At the DD-PBE0 on HSE06 geometries level, S(O) in rutile stannic oxide (P42/mnm, #136) (charge +1, spin 1/2, about C2v symmetry, nucleus: O with 3 Sn at 2.06 to 2.08 Å, 2.98 Å from the atom with the most spin, mean of 4 alike) (remark: this charge is never the stable one) shows an isotropic hyperfine parameter a for ¹⁷O of -5.88 MHz, an anisotropic ¹⁷O hyperfine coupling constant b (A∥ = a + 2b) of -5.30 MHz, a ¹⁷O quadrupole coupling constant of 6.32 MHz and a net spin within the atom's Voronoi cell of 0.031 electrons.

According to HSE06, the Al(Si)-P(Si) complex in zircon-type hafnium orthosilicate (charge -1, spin 1/2, about C1 symmetry, nucleus: O with 1 P at 1.60 Å and 2 Hf at 2.20 to 2.33 Å, 1.6 Å from the atom with the most spin) (remark: this charge is never the stable one) has an isotropic hyperfine parameter a for ¹⁷O of -22.2 MHz, an anisotropic ¹⁷O hyperfine coupling constant b (A∥ = a + 2b) of -4.61 MHz, a ¹⁷O quadrupole coupling constant of -5.98 MHz, an EFG asymmetry parameter η of 0.38, a net spin within the atom's Voronoi cell of 0.029 electrons and a local s-channel spin population (PAW-sphere projection) of 0.002 electrons.

At the r²SCAN on HSE06 geometries level, the Fe(Ga)-Zr(Ga) complex in beta-gallia (C2/m, #12) (charge +1, spin 5/2, on the Ga site with 6 O at a mean 2.00 Å and the Ga site with 6 O at a mean 2.00 Å, about C1 symmetry, nucleus: O with 2 Ga at 1.84 Å and 1 Fe at 1.96 Å, 1.96 Å from the atom with the most spin) (remark: in a test radical the isotropic part was over 25% off the all-electron value) shows an isotropic hyperfine parameter a for ¹⁷O of -17.9 MHz and an anisotropic ¹⁷O hyperfine coupling constant b (A∥ = a + 2b) of -1.71 MHz.

At the HSE06 level, the V(O)-V(Y) complex in cubic yttrium(III) oxide (Ia-3, #206) (charge 0, spin 1/2, on the Y site with 6 O at a mean 2.28 Å, about C1 symmetry, nucleus: O with 4 Y at 2.28 to 2.32 Å, 2.81 Å from the atom with the most spin) (remark: this charge is never the stable one) shows an isotropic hyperfine parameter a for ¹⁷O of -13.5 MHz, an anisotropic ¹⁷O hyperfine coupling constant b (A∥ = a + 2b) of -10.5 MHz, a ¹⁷O quadrupole coupling constant of 0.94 MHz, an EFG asymmetry parameter η of 0.74, a net spin within the atom's Voronoi cell of 0.059 electrons and a local s-channel spin population (PAW-sphere projection) of 0.002 electrons.

According to PBEsol on HSE06 geometries, the F(O)-V(Mg) complex in magnesia (Fm-3m, #225) (charge +1, spin 1, about Cs symmetry, nucleus: O with 5 Mg at 2.12 to 2.23 Å, with the most spin) (remark: HSE06, which gave the structure, may spread the hole too far) has an isotropic hyperfine parameter a for ¹⁷O of -11.3 MHz, an anisotropic ¹⁷O hyperfine coupling constant b (A∥ = a + 2b) of -32.1 MHz, a ¹⁷O quadrupole coupling constant of -7.42 MHz and a net spin within the atom's Voronoi cell of 0.485 electrons.

At the DD-PBE0 on HSE06 geometries level, the Mg(Hf)-Sr(Hf) complex in hafnium zirconate (Pc, #7) (polar orthorhombic phase, Hf and Zr in alternate (001) planes, charge -1, spin 1/2, about C1 symmetry, nucleus: O with 1 O at 1.33 Å, 1 Mg at 2.04 Å, 1 Sr at 2.42 Å and 1 Zr at 2.50 Å, 1.33 Å from the atom with the most spin) (remark: this charge is never the stable one) shows an isotropic hyperfine parameter a for ¹⁷O of -37.3 MHz, an anisotropic ¹⁷O hyperfine coupling constant b (A∥ = a + 2b) of -80.1 MHz and a net spin within the atom's Voronoi cell of 0.437 electrons.

According to PBEsol on HSE06 geometries, the Ag(Zn)-H(i) complex in wurtzite zinc(II) oxide (P63mc, #186) (charge +1, spin 1/2, about Cs symmetry, nucleus: O with 4 Zn at 1.96 to 2.04 Å, 3.09 Å from the atom with the most spin) (remark: sensitive to the k-mesh) has an isotropic hyperfine parameter a for ¹⁷O of -12.7 MHz, an anisotropic ¹⁷O hyperfine coupling constant b (A∥ = a + 2b) of -2.02 MHz, a ¹⁷O quadrupole coupling constant of 0.55 MHz and a net spin within the atom's Voronoi cell of 0.015 electrons.

According to PBEsol on HSE06 geometries, Al on Zr's site next to a vacancy of O in monoclinic ZrO2 (P21/c) (charge 0, spin 1/2, on the O site with 3 Zr at a mean 2.09 Å, about C1 symmetry, nucleus: O with 3 Zr at 2.05 to 2.15 Å, 4.55 Å from the atom with the most spin) has an isotropic hyperfine parameter a for ¹⁷O of -5.29 MHz, an anisotropic ¹⁷O hyperfine coupling constant b (A∥ = a + 2b) of -3.38 MHz, a ¹⁷O quadrupole coupling constant of 1.66 MHz and a net spin within the atom's Voronoi cell of 0.048 electrons.

At the r²SCAN on HSE06 geometries level, the Sn(Hf)-Y(Hf) complex in m-hafnium dioxide (charge +1, spin 1, about C1 symmetry, nucleus: O with 1 Sn at 2.01 Å, 1 Hf at 2.10 Å, 1 O at 2.25 Å and 1 Y at 2.38 Å, 3.02 Å from the atom with the most spin) (remark: in a test radical the isotropic part was over 25% off the all-electron value) shows an isotropic hyperfine parameter a for ¹⁷O of -27.7 MHz and an anisotropic ¹⁷O hyperfine coupling constant b (A∥ = a + 2b) of -26.8 MHz.

According to PBEsol on HSE06 geometries, Ag(i) in α-aluminium oxide (charge +2, spin 1/2, about Ci symmetry, nucleus: O with 4 Al at 1.89 to 2.13 Å and 1 Ag at 2.18 Å, 2.18 Å from the atom with the most spin, mean of 2 alike) has an isotropic hyperfine parameter a for ¹⁷O of 3.65 MHz, an anisotropic ¹⁷O hyperfine coupling constant b (A∥ = a + 2b) of 0.09 MHz, a ¹⁷O quadrupole coupling constant of 1.87 MHz and a net spin within the atom's Voronoi cell of -0.005 electrons.

According to HSE06, the V(O)-V(O) complex in zirconium orthosilicate (I41/amd, #141) (charge -3, spin 1/2, about C1 symmetry, nucleus: O with 1 Si at 1.70 Å and 2 Zr at 2.10 to 2.20 Å, 3.8 Å from the atom with the most spin) has an isotropic hyperfine parameter a for ¹⁷O of -13.9 MHz, an anisotropic ¹⁷O hyperfine coupling constant b (A∥ = a + 2b) of -1.75 MHz, a net spin within the atom's Voronoi cell of 0.012 electrons, a local s-channel spin population (PAW-sphere projection) of 0.002 electrons and a PAW-sphere p spin population of the atom of 0.007 electrons.

At the HSE06 level, Ti(Ge) in alpha-quartz germanium oxide (charge +1, spin 1/2, about C1 symmetry, nucleus: O with 1 Ge at 1.76 Å and 1 Ti at 1.77 Å, 2.89 Å from the atom with the most spin) (remark: a lower, rearranged state exists) shows an isotropic hyperfine parameter a for ¹⁷O of -8.28 MHz, an anisotropic ¹⁷O hyperfine coupling constant b (A∥ = a + 2b) of -10.9 MHz, a ¹⁷O quadrupole coupling constant of -3.94 MHz, an EFG asymmetry parameter η of 0.74, a net spin within the atom's Voronoi cell of 0.066 electrons and a local s-channel spin population (PAW-sphere projection) of 0.002 electrons.